compound, functional, remark, band offset VBM(β-Al1.5In0.5O3) − VBM(β-Al0.75Ga1.25O3) [eV]
"interface of β-Al1.5In0.5O3 with β-Al0.75Ga1.25O3, (001) orientation, at the in-plane lattice constant of β-Ga2O3", a dielectric-dependent hybrid with spin–orbit coupling, this method failed a lab check: barrier for holes, -0.196